Computed values

According to r²SCAN with HSE06 band edges, O-site P (PO) in t-zirconia (each chemical potential set to the energy per atom of the pure element) (remark: an unsure finite-size correction; not checked against measurements) has a formation energy with Fermi level in mid gap of 3.07 eV and a most stable charge with Fermi level in mid gap of 7 e.
According to PBEsol on HSE06 geometries, interstitial C next to interstitial O in diamond cubic Si in Fd-3m (charge +1, spin 1/2, about Cs symmetry, nucleus: Si with 4 Si at 2.33 to 2.36 Å, 3.16 Å from the atom with the most spin, mean of 2 alike) (remark: sensitive to the k-mesh) has a net spin on the atom (in its Voronoi cell) of 0.028 electrons.
According to DFT-PBEsol, the polar Pca2₁ phase of HfO2 with 6.25 cat.% Cd and compensating vacancies on 3.12% of O sites (stress-free, single Hf30Cd2O62 special quasirandom structure, collective polarization reversal through the nonpolar tetragonal intermediate) (remark: not checked against measurements; the tetragonal structure is distorted) has a switching barrier of 55.5 meV per formula unit, an energy of the reversed state relative to the start, with the dopants left in place of 28.4 meV per formula unit and a spontaneous polarization (half the charge switched along c) of 46.4 μC/cm².
According to ωB97M-V//ωB97X-D3(BJ), the gas-phase dissociative electron attachment e⁻ + Ta(OMe)3 → Ta(OMe)2⁻ + OCH3 (remark: not checked against measurements; a ground state's spin is unsure) has a thermochemical threshold energy at 0 K of 4.40 eV.